Calculated properties

1. diffusion of the pair of substitutional Ti and a vacancy on Ni sites along the (110) twin boundary in MnP-type NiSi: RPBE (remark: not checked against measurements) diffusion barrier along [001] 2.10 eV, diffusion barrier along [1-10] 2.41 eV, migration barrier along the easiest direction, referenced to bulk 0.05 eV, migration barrier in the easiest direction minus the bulk's, plus the segregation energy -1.14 eV
2. MoCl4(ads) → MoCl3(ads) + Cl(ads) on Mo(321) at a Si precoverage of 5.4 nm⁻², cell cross-section 1.11 nm^2: harmonic transition-state theory on RPBE//rev-vdW-DF2 (remark: may be too fast, as any rise to the separated fragments isn't counted) log10 of the reaction probability per incident gas molecule at 300 °C 0.0
3. a-InGaZnO (In:Ga:Zn = 1:3:2), Ga atom (bonded to 4 O; 3.77 Å from the defect) at an O vacancy (charge 0; the missing O was bonded to 1 Ga and 3 Zn; nearest metals Zn at 1.2 Å, Ga at 1.4 Å, Zn at 3.0 Å, Zn at 3.2 Å and Ga at 3.2 Å): HSE06 on r2SCAN geometries (remark: such values missed their lab check; a learned potential made the glass; includes a lasting rearrangement of the glass) NQCC C_Q for Ga-71 -17.9 MHz
4. an As dangling bond (backed by two Ga and one Al) near the interface of Al2O3 on As-terminated GaAs(001), 1.0 Å into the GaAs from interface 2, the lower As-terminated (001) face of GaAs against Al2O3, total charge 0, reaction: As-H → bare As + H on a nearby anion: r2SCAN + harmonic transition-state theory (remark: one path at one site in one model; only H's modes are counted; no tunnelling; not checked against measurements) deuterium kinetic isotope effect (kH/kD) on the forward rate constant at 125 °C 1.9, deuterium kinetic isotope effect (kH/kD) on the forward rate constant at 400 °C 1.7, reverse H/D kinetic isotope effect at 125 °C 4.4, reverse H/D kinetic isotope effect at 400 °C 2.5
5. amorphous InGaZnO4 with 6.9 OH per nm², etch step *Zn + *OH + HF(g) → *Zn-F + H2O(g) (HF turning OH into H2O, with its F going to Zn), 1.16 nm² cell: r2SCAN+rVV10 (remark: not checked against measurements; one patch of a glass that a learned potential made; the saddle covers only part of the step; the surface is metastable, as it has a lower form) E(TS) − E(adsorbed state) 0.03 eV, transition state energy with respect to the separated reactants -0.94 eV, transition-state energy relative to the adsorbed products 0.39 eV
6. non-crystalline In-Ga oxide of metal composition In:Ga = 1:2, O atom (bonded to 3 Ga; 3.56 Å from the defect) at interstitial H (charge -1; as H on metal; nearest metals Ga at 1.5 Å, Ga at 2.8 Å, Ga at 3.0 Å, Ga at 3.3 Å and In at 3.4 Å): DFT-r2SCAN (remark: not checked against measurements; a learned potential made the glass; usually not the lowest form at this charge; without the cell's charged background, about 0.2 eV higher per unit of positive charge; with the core hole its sign may differ) initial-state O 1s binding energy relative to the average for oxygen in the defect-free film 0.10 eV, initial-state ΔBE(O 1s) vs. the same atom without the defect 0.26 eV
7. C2H6 on the fluorinated rutile SnO2(110) surface carrying 4.7 terminal and 4.7 bridging F atoms per nm², intact molecule, surface coverage 0.78 nm^-2: HSE06-D3//r2SCAN+rVV10 (remark: not checked against measurements; depends on the slab's thickness) adsorption energy E_ads (negative = exothermic) -0.24 eV
8. non-crystalline In-Ga oxide of metal composition In:Ga = 2:1, In atom (bonded to 5 O; 3.71 Å from the defect) at interstitial H (charge -1; as a hydroxyl; nearest metals In at 2.8 Å, In at 2.9 Å, Ga at 2.9 Å, In at 3.0 Å and In at 3.1 Å): HSE06 on r2SCAN geometries (remark: such values missed their lab check, which had only other elements; a learned potential made the glass; metals trap two of the electrons, and in HSE06 such forms are almost never as stable as charge +1; includes a lasting rearrangement of the glass) ¹¹⁵In NMR quadrupolar coupling parameter C_Q 198 MHz
9. As in place of Si at the coincident-lattice interface between the Si-terminated (111) face of NiSi2 and the Ti-terminated (111) face of TiN, solute coverage 1 atom per 0.88 nm², 7:12 coincidence cell, 10.9° rotation, TiN strained -2.8% and -2.8%: RPBE (remark: not checked against measurements; an idealized interface, with no sites tried inside the TiN) energy of the solute at its most stable segregation site minus that on a substitutional site in bulk NiSi2 -0.56 eV
10. 4H-SiC (P63mc) with O on 2.78% of the Si sites (1.3×10²¹ cm⁻³), periodic array of neutral dopants, site beside 4 C (hexagonal), at the undoped r2SCAN lattice, site symmetry m, no spin-orbit coupling: LAK on r2SCAN geometries (remark: not checked against measurements; another form is close in energy, and other methods may prefer it) theoretical lowest majority-spin in-gap impurity band centre, E − E_VBM 0.03 eV, theoretical low-energy edge of the first majority-channel impurity band in the forbidden gap, referenced to the valence band edge -0.10 eV, theoretical upper edge of the lowest impurity band for majority spin in the forbidden gap relative to the valence-band top 0.21 eV, occupancy of the lowest majority-spin impurity band in the band gap 100 %, percentage of the lowest majority-spin impurity band in the gap residing on O 19 %, share on O's neighbours of the lowest majority-spin impurity band in the gap 37 %
11. yttrium and molybdenum co-doped tetragonal-phase Hf0.5Zr0.5O2 (P42/nmc), at 12.5% and 6.25% of cation sites, respectively, fully relaxed Hf13Zr13Y4Mo2O64 supercell, one special quasi-random structure: DFT-HSE06 (remark: not checked against measurements; the tetragonal cell is distorted, and is tetragonal only on average) shortest cell edge in the pseudocubic setting 5.099 Å, median of the three pseudocubic lattice parameters 5.119 Å, largest pseudocubic lattice parameter 5.218 Å
12. vanadium carbide (space group No. 225), B at a vacancy trap on the V sublattice, B coordination: 4 C, host C off-site: r2SCAN+rVV10 on rescaled r2SCAN geometries (remark: not checked against measurements; run without spin, though r2SCAN would give the crystal moments; the lone vacancy reconstructs, with host C displaced off the lattice sites) interstitial B–vacancy binding energy without zero-point correction (positive = attractive) 2.74 eV, vacancy trap binding energy for the boron interstitial (attraction positive, r2SCAN ZPVE included) 2.76 eV
13. α-quartz SiO2(10-10) with 7.6 vicinal silanols per nm², band of the O-H stretch of weakly hydrogen-bonded OH bonded to Si (one mode per cell) at the reacting site before the step O-H* + SiMe3(NMe2) → O-SiMe3* + HNMe2, 1.3 nm² cell: r2SCAN+rVV10 d_avg of the bonds involved in the stretching mode 0.971 Å, longitudinal interatomic force constant (Cartesian IFC) of the bond 45.8 eV/Å², hydrogen-to-oxygen distance in the hydrogen bond 2.21 Å
14. reaction [Al(H2O)6]³⁺ + C9H6NO⁻ ⇌ [Al(C9H6NO)(H2O)4]²⁺ + 2 H2O in aqueous solution, ligand, in any protonation state: 8-hydroxyquinolinate: PBE0-D3(BJ)/SMD//B3LYP-D4 with 12 explicit outer waters (remark: the same calculation in ωB97M-V/SMD missed its lab check; the method's mean absolute error on like measurements is 3.3 log units) log stability constant (log₁₀ K) at 25 °C 12.5
15. non-crystalline Ga-Zn oxide of metal composition Ga:Zn = 2:1, Ga atom (bonded to 4 O; 3.74 Å from the defect) at interstitial H (charge -1; as a hydroxyl; nearest metals Ga at 2.4 Å, Zn at 2.7 Å, Ga at 2.8 Å, Ga at 3.0 Å and Ga at 3.0 Å): DFT-r2SCAN (remark: not checked against measurements; a learned potential made the glass; metals trap two of the electrons; without the cell's charged background, about 0.2 eV higher per unit of positive charge; with the core hole its sign may differ) initial-state Ga 1s binding energy relative to the average for gallium in the defect-free film -0.01 eV, initial-state ΔBE(Ga 1s) vs. the same atom without the defect -0.15 eV
16. aluminum arsenide (space group No. 216), lattice As atom given an initial recoil energy, 4 Al nearest neighbours, 144-atom supercell at 0 K, initial velocity ~3° from [110] and 33° from the vector to one of those neighbours, aimed to pass 0.2 Å from the As atom 4.0 Å ahead: r2SCAN molecular dynamics peak kinetic energy of any non-PKA atom (20.6 eV recoil) 4.5 eV, peak kinetic energy of any non-PKA atom (24.8 eV recoil) 6.0 eV, peak kinetic energy of any non-PKA atom (29.7 eV recoil) 8.7 eV, peak kinetic energy of any non-PKA atom (32.6 eV recoil) 10.3 eV, peak kinetic energy of any non-PKA atom (35.7 eV recoil) 12.2 eV
17. non-crystalline In-Zn oxide of metal composition In:Zn = 1:5, O atom (bonded to 1 In and 3 Zn; 3.29 Å from the defect) at interstitial H (charge -1; as a hydroxyl; nearest metals Zn at 2.4 Å, Zn at 2.5 Å, Zn at 2.7 Å, Zn at 2.8 Å and Zn at 2.8 Å): DFT-r2SCAN (remark: such values missed their lab check; a learned potential made the glass; it may ionize in a larger cell; metals trap two of the electrons, and in HSE06 such forms are almost never as stable as charge +1) ¹⁷O C_Q -1.92 MHz, η (EFG) 0.73
18. amorphous In-Ga-Zn oxide (In:Ga:Zn = 5:1:3), In atom (bonded to 5 O; to 6 O without the defect; 2.74 Å from the defect) at interstitial H (charge +1; as a hydroxyl; nearest metals In at 2.5 Å, In at 2.6 Å, Zn at 2.6 Å, In at 2.7 Å and Zn at 2.7 Å): LAK on r2SCAN geometries (remark: such values missed their lab check, which had only other elements; a learned potential made the glass) ¹¹⁵In NMR quadrupolar coupling parameter C_Q 286 MHz
19. a-InGaZnO (In:Ga:Zn = 10:1:1), O atom (bonded to 4 In; 3.40 Å from the defect) at interstitial H (charge -1; as H on metal; nearest metals In at 1.8 Å, In at 2.8 Å, Zn at 2.9 Å, Ga at 3.2 Å and In at 3.2 Å): DFT-r2SCAN (remark: such values missed their lab check; a learned potential made the glass; usually not the lowest form at this charge; includes a lasting rearrangement of the glass) ¹⁷O C_Q -2.82 MHz, η (EFG) 0.61
20. thermal ALD of ScSi on Sc/Si-terminated ScSi(010) (axes c < a < b) from Sc(MeCp)3, then SiH4, then H2, doses: 10 Pa for 2 s then 100 Pa for 10 s then 100 Pa for 10 s, with 5 s purges: a mean-field microkinetic model on rev-vdW-DF2 (worse than guessing on published processes) (remark: this model missed its lab check; the model has no silicide that is richer in Si; growth from the precursor alone may be false; the precursor already loosens a ligand as it lands; the model has no sink for the precursor's carbon, so any that stays limits growth; no growth of ScSi; that may be false, as this functional puts deposition too far uphill) net Sc growth per cycle at 100 °C 0.00 atoms/nm²
21. adsorbate-free GaSb(110), neutral Ge atom on Ga's site, periodic surface cell, 1.58 nm²: r2SCAN+rVV10 bond-averaged d(Ge–host) for Ge in the surface atomic layer 2.66 Å, ⟨d(Ge–host)⟩ for Ge in atomic layer 2 2.71 Å, average Ge–host bond length for Ge in the third atomic layer 2.70 Å, average Ge–host bond length in the fourth layer 2.71 Å, mean bond length ⟨d(Ge–host)⟩ for Ge at a site in the 6th atomic layer 2.72 Å
22. a-InGaZnO (In:Ga:Zn = 2:1:3), H on metal at an O vacancy holding one H (charge -1; with two electrons trapped on metals): HSE06 on r2SCAN geometries (remark: such values missed their lab check, which had only other elements; a learned potential made the glass; most sites may ionize in a larger cell; some sites aren't minima in HSE06; some sites include a lasting rearrangement of the glass; most sites are probably less stable than at charge +1) mean ²H abs(C_Q), 5 sites bonded to 2 Zn 0.052 MHz
23. SiO2 on 4H-SiC(1-100), Si atom (bonded to 2 O at 1.66 to 1.73 Å and 1 C at 1.99 Å; 2.7 Å from the defect's centre; 1.4 Å into the amorphous SiO2 from the interface) at interstitial C (charge -1; spin moment 1 μB; 0.9 Å into the 4H-SiC from the interface) in a stack: PBEsol ΔSCF on HSE06 geometries (remark: atoms' shifts narrowly missed their lab check; one small model of the interface; includes a wider rearrangement of the stack; atoms move off their sites; the frozen core made Si's shifts 12% too large in test molecules) ΔEB^initial(Si 2p) vs. the same atom without the defect -1.45 eV, final-state contribution to the Si 2p core-level shift relative to the same atom without the defect -0.24 eV
24. non-crystalline In-Ga oxide of metal composition In:Ga = 3:1, O atom (neighbours In at 2.03 Å (which has 4 O), In at 2.18 Å (5 O), In at 2.20 Å (5 O); 2.93 Å from the defect) at an O vacancy (charge +1; the missing O was bonded to 2 In and 1 Ga; nearest metals Ga at 1.7 Å, In at 2.3 Å, In at 2.4 Å, In at 3.1 Å and Ga at 3.5 Å): LAK on r2SCAN geometries (remark: a learned potential made the glass; this form is never the stable one in HSE06) s contribution to the local spin moment in the PAW sphere 0.004 electrons, p-electron spin moment of the atom within its PAW sphere 0.057 electrons
25. Ru adatom on pseudomorphic 2 ML Ti/Ta(110): transition-state theory on RPBE with PBEsol's prefactor (remark: not checked against measurements; the added element's arrangement is assumed) adatom hop rate per path along the easy diffusion direction at 25 °C 2.8e+06 s⁻¹, adatom hop rate per path along the easy diffusion direction at 100 °C 4.6e+07 s⁻¹, adatom hop rate per path along the easy diffusion direction at 250 °C 1.2e+09 s⁻¹, adatom hop rate per path along the easy diffusion direction at 400 °C 6.9e+09 s⁻¹
26. reaction Rh(EtCp)(chd)* → Rh(cyclo[CH2CHCHCHCHCH])(EtCp)* + H* on Rh(111) precovered with 1.3 (EtCp) per nm², 1.57 nm² cell, chd: 1,3-cyclohexadiene: harmonic transition-state theory on r2SCAN+rVV10//rev-vdW-DF2 (remark: the same calculation in rev-vdW-DF2 missed its lab check on clean surfaces' barriers; the slab's lower magnetic state isn't used; may be too fast, as any rise to the separated fragments isn't counted) log10 of the forward rate coefficient in s⁻¹ at 200 °C 5.7, log10 of the forward rate coefficient in s⁻¹ at 300 °C 6.9, log10 of the forward rate coefficient in s⁻¹ at 400 °C 7.7
27. silicon, pair made of substitutional Sb and substitutional Au (Sb(Si)–Au(Si)), charge +1, spin 1/2, about Cs symmetry, nucleus: Sb with 3 Si at 2.53 to 2.54 Å and 1 Au at 2.61 Å, part of the defect, 4.08 Å from the atom with the most spin: PBEsol on HSE06 geometries (remark: the ground state is unsure) CQ(¹²¹Sb) 253 MHz, N↑ − N↓ in the atom's Voronoi cell 0.016 electrons
28. Cu_Sc at the CSL interface between Al3Sc(111) and wurtzite AlN(000-1) with N termination of the AlN, solute in place of Sc, 3.5 Å away from the interface plane, areal density one solute per 1.16 nm², 4:13 cell matching, rotation angle 13.9°, AlN in-plane strains of 3.2% and 3.2%: DFT-r2SCAN (remark: not checked against measurements; an idealized interface, with no sites tried inside the AlN; the solute relaxes over 1 Å off that site) ΔE_seg from a substitutional site in bulk Al3Sc (negative = attractive) -0.50 eV
29. 3C-SiC (space group F-43m), Au on Si's site, 3C polytype, charge 0, spin 3/2, about Td symmetry, nucleus: Si with 4 C at 1.88 to 1.89 Å, 6.18 Å from the atom with the most spin, mean of 12 alike: DFT-HSE06 (remark: the isotropic part lacks core polarization) isotropic hyperfine interaction with the ²⁹Si nucleus -0.56 MHz, anisotropic ²⁹Si hyperfine constant b (A∥ = a + 2b) -0.31 MHz
30. tungsten carbide (space group No. 187), N in an interstitial position (N(i)), most stable site: N substituting for C with the C atom pushed out, N with 1 C neighbours, C atoms relaxed off their lattice sites, relative to gaseous N2: DFT-r2SCAN (remark: not checked against measurements) solution energy E_sol excluding zero-point energy 3.87 eV, heat of solution with zero-point correction 3.96 eV
31. fluorinated bixbyite In2O3(111) (3.4 bridging F nm⁻²), recoil ejection of O from the surface, 8.18 eV primary knock-on atom O, 1.83 Å deeper than the outermost atom, 4 O–In bonds to the slab, directed along the normal toward vacuum, 1.78 nm² cell, 0 K, one simulation: r2SCAN molecular dynamics max. O restoring force 4.33 eV/Å, outward z-displacement of O at max. force 1.86 Å, emission angle with respect to the normal at the moment the oxygen escapes the surface 36 deg, kinetic energy of O parallel to the surface at the moment of escape 0.30 eV, slab kinetic energy as the O atom clears the surface 0.85 eV, largest slab-atom displacement at the moment the ejected O comes clear 0.39 Å
32. interstitial C at the Σ5 (310)[001] symmetric tilt grain boundary in fluorite CoSi2, 1.12 solute atoms per nm²: DFT-PBEsol (remark: not checked against measurements; a lower structure may exist) segregation energy relative to the equivalent site in bulk CoSi2 (negative if bound), most stable site -1.03 eV